Simulation summary

delafossite ScCuO2 in R-3m, (11-20) in-plane biaxial strain of +4.5%, no out-of-plane cell relaxation by r²SCAN -> energy relative to the unstrained cell 57.88 meV/atom, mean in-plane stress, positive in tension 14.88 GPa